Computed values

compound	symmetry	theory	atomic volume [Å³ per atom]
TaSn2Pb4AsO13	P2_1	r2SCAN meta-GGA	13.7